formula & symmetry & case & theory & remark & result \\
\hline
tetragonal N3 Nb4 & #139 & Zn hopping between interstitial positions & r²SCAN & - & Bader atomic charge of zinc in the transition-state configuration -0.65 e; Zn magnetic moment at the saddle point 0 μ_B; relaxation volume at the saddle point 16.7 Å3; shortest Zn-Nb interatomic distance at the saddle point 2.22 angstrom; shortest Zn-N interatomic distance at the saddle point 2.72 angstrom \\
bare zinc-blende ZnS(110) & - & surface Zn atom (bonded to 2 S, and to 2 Cl of the adsorbate; 0.3 Å below the adsorbate-free surface's top heavy atom) beside reacted SiCl4 (split into Cl3Si (on S and Zn) and Cl (on Zn)), surface concentration Γ = 0.82 nm⁻² & r²SCAN on r²SCAN+rVV10 geometries & other products may be lower & Bader atomic charge q(Zn) in the electronic ground state 1.01 e; q_Bader(Zn) with the core hole (hole charge included) 1.50 e \\
zinc selenide (ZnSe) & - & zinc–selenium divacancy (Va_Zn–Va_Se), charge 0, atom: Zn with 4 Se at 2.40 to 2.49 Å, 3.9 Å from the defect & r²SCAN & - & ground-state q_Bader(Zn) 0.79 e; Δq_Bader(Zn) relative to the pristine bulk -0.01 e \\
fluorinated wurtzite ZnO(10-10) with 11.9 F per nm² & - & surface Zn atom (bonded to 2 F and O, and to F of the adsorbate; 1.2 Å below the adsorbate-free surface's top heavy atom; one of 2 alike) beside reacted ClF3 (split into ClF2 (on O and Zn) and F (on Zn)), surface concentration Γ = 0.75 nm⁻² & r²SCAN on r²SCAN+rVV10 geometries & the surface is metastable, as it has a lower form; other products may be lower & Bader atomic charge q(Zn) in the electronic ground state 1.42 e; q_Bader(Zn) with the core hole (hole charge included) 2.03 e; peak-to-peak variation of the initial-state zinc 2p3/2 shift among like atoms 0.13 eV \\
cubic Ru1 Ti1 & #221 & substitutional Zn on the Ti site & r²SCAN & - & Zn Bader charge 0.16 e; magnetic moment on the Zn atom 0 μ_B; Ω_rel -2.2 Å3; closest Zn-Ru contact 2.69 angstrom; closest Zn-Ti contact 3.00 angstrom \\
IrSi & Pnma & Zn migration by the interstitial mechanism, axes b < a < c & r²SCAN & - & Q_Bader(Zn), lowest-energy state 0.27 e; Zn magnetic moment in the lowest-energy configuration 0 μ_B; ΔV_rel (ground state) 14.5 Å3; shortest Zn-Si distance in the lowest-energy state 2.27 angstrom; shortest Zn-Ir distance in the lowest-energy state 2.49 angstrom \\